Computed values

Within dielectric-dependent PBE0, Sr0.6La0.4O0.87N0.22 on top of GaN (remark: a learned potential made the glass) is found to have a calculated insulator bandgap Eg of 2.432 eV. Within dielectric-dependent PBE0, amorphous Hf0.8Be0.2O1.1N0.47 on Si (remark: a learned potential made the glass; this method failed its lab check) is found to have a calculated insulator bandgap Eg of 4.296 eV. Within dielectric-dependent PBE0, Zn0.6Dy0.4O0.87N0.22 on top of Ge (remark: a learned potential made the glass; this method failed its lab check; 4f levels left out) is found to have a calculated insulator bandgap Eg of 3.134 eV. Ga0.5Si0.5O1.5N0.17 on top of GaN was studied in dielectric-dependent PBE0 (remark: a learned potential made the glass), where its calculated insulator bandgap Eg equals 6.357 eV.